Computed values

Li4Ba3Bi4 (C2/m), neutral Ba interstitial, 33-atom cell | PBEsol | density of states within about 0.4 eV of the Fermi level: 0.130 states/eV per atom